At the PBEsol on HSE06 geometries level, the Zr$_{Hf}$-Ti$_{Hf}$ associate in monoclinic hafnia (charge -1, spin 1/2, about C1 symmetry, nucleus: Hf with 7 O at 2.05 to 2.25 Å, 3.41 Å from the atom with the most spin) shows a Voronoi spin population of the atom of 0.005 electrons.